Computed values

MACE-MPA-0 (machine-learned potential) gives TaVN₂ (Pmm2) a lowest optical phonon at the zone centre (negative if imaginary) of 136.6 cm⁻¹.